{"formula": "SrMnPdAs₂", "sg": "I4̄m2", "xc": "r2SCAN", "bulk modulus [GPa]": 62}
{"formula": "CaZn₂O₃", "sg": "P3m1", "case": "Fe substitutional on Zn (site 2 of 2), 1 in 8", "xc": "r2SCAN", "substitution energy [eV]": 1.02}
{"formula": "GeSiCSn", "sg": "Pmc2₁", "case": "Bi substitutional on Sn, 1 in 8", "xc": "PBEsol", "substitution energy [eV]": 1.08}
{"formula": "Rh₂Pd", "sg": "P3̄m1", "case": "Au substitutional on Pd, 1 in 9", "xc": "HSE06", "density of states within about 0.4 eV of the Fermi level [states/eV per atom]": 1.044}
{"formula": "La₂Ni₃Zn₅", "sg": "P4̄m2", "case": "neutral Ni vacancy defect (4-fold site), 30-atom cell", "xc": "r2SCAN", "mean outward shift of the defect site's first shell of neighbours [Å]": 0.059, "largest shift of a host atom [Å]": 0.128}
{"formula": "CaPd₂Au₄(1 0 1)", "sg": "I4/mmm", "case": "8.4 Å film", "xc": "r2SCAN", "work function [eV]": 4.93}
{"formula": "Ca₂Ga₂O₅", "sg": "Ima2", "case": "Co substitutional on Ga (4-fold site), 12.5% Co", "xc": "Hartree-Fock", "theoretical widest gap near the Fermi level [eV]": 12.35, "theoretical gap between filled and empty levels [eV]": 12.35}
{"formula": "Ca₄Ag₃Ge", "sg": "R3̄m", "case": "neutral Ag vacancy defect (next to 6 Ag and 8 Ca), 32-atom cell, from the pure elements", "xc": "r²SCAN+SOC", "defect formation energy [eV]": 0.70}
{"formula": "LaZn₂GaAl", "sg": "Imm2", "xc": "r²SCAN+SOC", "energy of formation [eV per atom]": -0.54}
{"formula": "stibnite Sb2S3", "sg": "Pnma", "case": "Ge substituting for S (2-fold site), 1 in 24", "xc": "evGW@r²SCAN", "theoretical widest gap near the Fermi level [eV]": 1.327, "theoretical gap between filled and empty levels [eV]": 1.327, "lab value": "undoped Sb2S3 (antimonite, Pnma): band gap 1.7 eV"}
{"formula": "ScZrIn(1 0 0)", "sg": "I4mm", "case": "8.2 Å film", "xc": "r2SCAN", "surface energy [J/m²]": 1.60}
{"formula": "CaSeO₃", "sg": "P2₁/c", "case": "Sb substitutional on Se, 1 in 8", "xc": "r2SCAN", "remark": "doubtful: two programs disagree under PBEsol", "substitution energy [eV]": 0.37}
{"formula": "stannite Cu2HgSiTe4", "sg": "I-42m", "case": "Ga substituting for Cu, 1 in 8", "xc": "HSE06", "remark": "doubtful: it includes the strain energy of another functional's geometry", "substitution energy [eV]": 1.78}
{"formula": "Fe5Ga3", "sg": "Cmmm", "xc": "PBEsol", "lattice constant a [Å]": 7.113, "lattice constant b [Å]": 7.374, "lattice constant c [Å]": 3.613}
{"formula": "SrCaU₂O₈", "sg": "P2/m", "case": "Cl substitutional on O (site 2 of 4), 1 in 16", "xc": "PBEsol", "theoretical widest gap near the Fermi level [eV]": 2.139, "theoretical gap between filled and empty levels [eV]": 0.058}
{"formula": "Sr₃MoO₆", "sg": "R3̄", "case": "Sc substitutional on Sr, 1 in 12", "xc": "PBEsol+DMFT", "largest lasting moment of a d shell in the paramagnet [μB]": 0.864, "largest instantaneous moment of a d shell [μB]": 1.640}